Calculated properties

Sr2GeO4 (P21/m) by AM05 -> calculated bandgap 3.76 eV